Calculated properties

Cu diffusion along the Σ5 (310)[001] symmetric tilt grain boundary in fcc Rh | GGA-PBEsol (remark: the same calculation in r2SCAN missed its lab check) | relative energy of substitutional Cu, referenced to the most stable Cu state there: 0.00 eV | E(Cu_Rh + V_Rh pair) − E(most stable Cu state there): 1.43 eV | ΔE of the Cu interstitial or interstitialcy vs. the most stable Cu configuration there: 0.49 eV
Cu diffusion along the coincidence interface of Ru(0001) with β-Si3N4(0001), 25:3 supercell match, relative rotation 30°, with the strain (2.6% and 2.6%) applied to Si<sub>3</sub>N<sub>4</sub> | r²SCAN (remark: this method missed its lab check; an idealized interface) | relative energy of substitutional Cu, referenced to the most stable Cu state there: 0.00 eV | E(Cu_Ru + V_Ru pair) − E(most stable Cu state there): 1.07 eV | ΔE of the Cu interstitial or interstitialcy vs. the most stable Cu configuration there: 0.93 eV